Computed values

crystal  symmetry  system  method  strain energy per atom [meV/atom]  average in-plane stress (tensile positive) [GPa]
Tl2Ga2SeTe3  Fmm2  +2% (100) biaxial strain  PET-OMat-S (machine-learned potential)  3.138  0.755